Simulation summary

## aqueous cleavage of the Si-O bond of Si(OH)3-OH by water (helped by ethylenediamine), associative attack at 1 molar etchant, with 3 more water molecules included explicitly
PBE0-D3(BJ)/SMD//B3LYP-D4 results
remark: this method missed its lab check
Gibbs energy barrier at 25 °C (largest rise from the reactants or any minimum reached first): 55.9 kJ/mol
log10 of the Eyring rate per bond in s⁻¹ (25 °C, 1 mol/L of etchant): 3.0

## clausthalite (lead selenide), calcium-on-lead substitution (Ca(Pb))
DD-RSH-CAM results
remark: this method missed its lab check
only stable charge: 0.00 e

## bare Si0.5Ge0.5(100) in the p(2×2) buckled-dimer reconstruction, N atom (in C6H18N3Sn; bonded to 2 C and Sn; one of 2 alike) of reacted Sn(NMe2)4 (split into C6H18N3Sn (on Ge and Si) and C2H6N (on Si)), adsorbed at a surface density of 0.82 × 10¹⁴ per cm²
HSE06 ΔSCF on r2SCAN+rVV10 geometries results
remark: its lab check passed, but had no case like this; one random arrangement of the alloy; other products may be lower
core-level N 1s binding energy (from the vacuum level of the adsorbate-free surface, calibrated to one measured line): 403.11 eV

## tantalum nitride (TaN) in #189, nickel diffusion by exchange with a vacancy, substitutional on the Ta site, paired with V_Ta
r2SCAN meta-GGA results
Bader charge of Ni (at the transition state): 0.43 e
magnetic moment of Ni (at the transition state): 0.73 μB
relaxation volume (at the transition state): 2.5 Å³
shortest Ni-N distance (at the transition state): 1.91 Å

## monoclinic gallium oxide, lithium–beryllium defect pair (Li(i)–Be(Ga)), charge +1, spin 1/2, on the Ga site with 4 O at a mean 1.84 Å, about Cs symmetry, nucleus: Ga with 6 O at 1.91 to 2.08 Å, 2.08 Å from the atom with the most spin, mean of 2 alike
HSE06 hybrid DFT results
remark: the isotropic part lacks core polarization
isotropic ⁶⁹Ga hyperfine coupling a: -52.8 MHz
axial ⁶⁹Ga hyperfine coupling b (A∥ = a + 2b): 0.46 MHz

## hexagonal lanthanum oxide, nitrogen-on-oxygen substitution (N(O)), M_tot = 0 μ_B at q = +1, M_tot = 1 μ_B at q = 0, metastable state at q = +1
HISS results
remark: one charge is never the lowest (negative U); a lower electronic state was found; such values missed their lab check
emission width at 0 K (electron capture at charge +1): 0.44 eV

## hydroxylated α-Al2O3 (0001) facet with bridge-bonded OH at a surface concentration of 15.3/nm², adsorbed product of the step O-H* + (O)2HfCl2* → (O)3HfCl* + HCl (earlier: HfCl4 binds at O-H and loses Cl as HCl, then the grafted group loses Cl as HCl to another O-H), adsorbed at a surface density of 0.73 × 10¹⁴ per cm²
r2SCAN on r2SCAN+rVV10 geometries results
remark: the product may have lower forms
shift of the vacuum level by the adsorbate (relative to the adsorbate-free surface): 0.93 eV

## t-zirconia, iron in an interstitial position (Fe(i))
r2SCAN meta-GGA results
Bader charge of the Fe atom (defect charge -2): 0.15 e

## equiatomic iron-cobalt (CoFe) in #221, under (110)[001] shear, all other stress components relaxed
GGA-PBEsol results
remark: past the first instability in PBEsol
magnetic moment (per 2-atom cell, at 21% shear strain): 4.49 μB
magnetic moment (per 2-atom cell, at 24.5% shear strain): 4.48 μB
magnetic moment (per 2-atom cell, at 28% shear strain): 4.46 μB
magnetic moment (per 2-atom cell, at 31.5% shear strain): 4.41 μB

## amorphous Si30B8O72 (borosilicate glass, 4 B : 15 Si), reaction B-O + HCl → B-Cl + H-O of one molecule with one B-O bond, post-reaction structure for one representative 1.36 Å bond, target B linked to 3 O, leaving-group O linked to 1 B and 1 Si at 143° to that bond
r2SCAN+rVV10 results
remark: the glass is a bond-switching model
distance from the attacked B to the leaving O: 2.25 Å
distance from the attacked B to the molecule's Cl: 1.80 Å
distance from the molecule's Cl to the transferred H: 2.48 Å
distance from the leaving O to the transferred H: 0.97 Å

## reaction Ni(CH2CHCH2)(Cp)* → Ni(Cp)* + CH2CHCH2* on Ni-terminated δ-Ni2Si(100) (axes b < a < c) precovered with 7.6 H per nm², in-plane cell area 1.05 nm²
harmonic transition-state theory on optB88-vdW//rev-vdW-DF2 results
remark: the same calculation in rev-vdW-DF2 missed its lab check on clean surfaces' barriers; the layer rearranges into a higher form than its reference, and a lower one may exist; an adsorbate's ring lies on the surface, and has nearly left its metal; close to its periodic image, so may depend on the cell's size; a lower path may have been missed; only an estimate, as no saddle converged; may be too fast, as any rise to the separated fragments isn't counted
log10 of the forward rate constant in s⁻¹ (200 °C): 10.4
log10 of the forward rate constant in s⁻¹ (300 °C): 11.0
log10 of the forward rate constant in s⁻¹ (400 °C): 11.5

## reactant-side complex (gas-phase protolysis, MoF5 + H2O2 → Mo(OOH)F4 + HF), spin doublet
ωB97M-V//ωB97X-D3(BJ) results
remark: not checked against measurements
enthalpy at 298 K relative to the separated reactants: -80.6 kJ/mol

## platinum (Pt) in #225, substitutional Ni on the Pt site at the (111) intrinsic stacking fault
RPBE on r2SCAN geometries results
remark: not checked against measurements
segregation energy (on the site nearest the fault plane, negative if bound): 0.049 eV
segregation energy (on the lowest site near the fault, negative if bound): -0.012 eV

## amorphous GaZnO_x (Ga/Zn = 1/2), O atom (bonded to 4 Zn; 2.13 Å from the defect) at an O vacancy with one H 3.9 Å away (charge -1; as H on metal; the missing O was bonded to 4 Zn; the metals nearest to the vacant site are Zn at 1.6 Å, Zn at 1.8 Å, Zn at 1.9 Å, Zn at 2.1 Å and Zn at 2.9 Å)
LAK on r2SCAN geometries results
remark: such values missed their lab check; a learned potential made the glass; it may ionize in a larger cell; metals trap two of the electrons, and in HSE06 such forms are almost never as stable as charge +1
quadrupole coupling C_Q of ¹⁷O: 0.36 MHz

## α-cristobalite SiO2(101) with a single-silanol density of 4.9 nm⁻², band of the skeletal bend at CH bonded to two C and Hf (the lower in wavenumber of 2 such; 4 modes per cell) at the reacting site before the step O-Hf(C5H5)2Cl* + H2O → O-Hf(C5H5)2(OH)* + HCl (earlier: HfCp2Cl2 binds at O-H and loses Cl as HCl), in-plane cell area of 1.6 nm²
GGA-PBEsol results
remark: such values missed their lab check in r2SCAN+rVV10
harmonic wavenumber (intensity-weighted mean): 610 cm-1

## oxidative addition PtCl2(CO)2(g) + PH3(g) → PtH(PH2)Cl2(CO)2(g)
ωB97M-V//ωB97X-D3(BJ) results
remark: this method missed its lab check on activation energies
activation enthalpy at 298 K (from separated reactants, singlet path): 135.3 kJ/mol

## purple plague (AuAl2) in #225, beryllium diffusion by exchange with a vacancy, substitutional on the Al site, paired with V_Al
r2SCAN meta-GGA results
remark: not checked against measurements
solute-vacancy binding energy (positive if they attract): 0.04 eV

## amorphous In-Zn oxide (In:Zn = 1:2), Zn atom (bonded to 3 O and 1 H; to 4 O without the defect; 1.94 Å from the defect) at an O vacancy holding two H (charge +2; as one H on metal and a hydroxyl; the missing O was bonded to 1 In and 3 Zn; nearest metals Zn at 1.9 Å, Zn at 2.0 Å, In at 2.2 Å, Zn at 2.2 Å and Zn at 2.8 Å)
r2SCAN meta-GGA results
remark: such values missed their lab check; a learned potential made the glass
quadrupole coupling C_Q of ⁶⁷Zn: 36.6 MHz
field-gradient asymmetry η: 0.83

## Pb adatom on a free-standing 1H-MoTe2 monolayer with a V_Te2 column vacancy (top and bottom Te of the same column missing)
RPBE on r2SCAN+rVV10 geometries results
remark: the same calculation in r2SCAN+rVV10 missed its lab check
binding energy (at its deepest site, against the free atom, positive if bound): 2.23 eV
energy relative to the free atom (at the transition state for passing through): -0.99 eV
energy relative to an adatom on the pristine sheet (at its deepest site): -1.58 eV
energy relative to an adatom on the pristine sheet (at the transition state for passing through): -0.34 eV

## bare Au(111), reaction H2O → OH* + H* (dissociative adsorption), 1.16 nm² cell
transition-state theory on r2SCAN+rVV10 results
remark: this method missed its lab check on barriers
log10 of the rate constant of crossing the barrier in s⁻¹ (from the adsorbed state, 300 °C): -3.2
log10 of the rate constant of crossing the barrier in s⁻¹ (from the adsorbed state, 400 °C): -1.1

## 2H-WSe2 (P63/mmc) with Re on 3.12% of the W sites (5.0×10²⁰ cm⁻³), bulk layered crystal, periodic array of neutral dopants, at the undoped r2SCAN+rVV10 lattice, site symmetry mm2, no spin-orbit coupling
r2SCAN on r2SCAN+rVV10 geometries results
remark: not checked against measurements; another form is close in energy, and other methods may prefer it
calculated mean energy of the majority-spin Re d level in the gap (above the valence band edge): 0.85 eV
calculated bottom of the majority-spin Re d level in the gap (above the valence band edge): 0.78 eV
calculated top of the majority-spin Re d level in the gap (above the valence band edge): 0.92 eV
filling of the majority-spin Re d level in the gap: 99 %
share on Re of the majority-spin Re d level in the gap: 31 %

## polar o-phase (Pca21) Hf0.5Zr0.5O2 (010) film with 6 layers of metal ions and vacuum on both sides, polar axis c, Hf and Zr in alternate planes, 2×1 cell, bare, doped with 2 Gd for Hf and 1 O vacancy per 53 Å² cell, dopants in the outermost cation layer
r2SCAN+rVV10 results
remark: not checked against measurements
solution energy (taking up bixbyite Gd2O3 and giving off monoclinic HfO2): -0.200 eV per Gd
change on doping in the vacuum-level step (face near the dopants minus far face): -1.77 eV

## B at the coincidence interface of Cu(111) with Ta-terminated WC-type TaN(0001), substituting on the most compressed Cu site, one solute atom per 0.66 nm², matched at 4:3 surface cells, rotated by 30°, TaN strained by -0.6% and -0.6%
r2SCAN meta-GGA results
remark: not checked against measurements; an idealized interface, with no sites tried inside the TaN
segregation energy from an interstitial site in bulk Cu (negative if bound): 0.05 eV

## the aqueous cleavage of the B-O bond of B(OH)2-OSi(OH)3 (a cluster model of borosilicate glass) by F⁻, no further explicit waters, etchant at 1 mol/L, associative path
LC-ωPBE-D3(BJ)/SMD//B3LYP-D4 results
remark: this method missed its lab check; with so few waters the barrier may be far off
Gibbs energy barrier at 25 °C (largest rise from the reactants or any minimum reached first): 90.6 kJ/mol
log10 of the Eyring rate per bond in s⁻¹ (25 °C, 1 mol/L of etchant): -3.1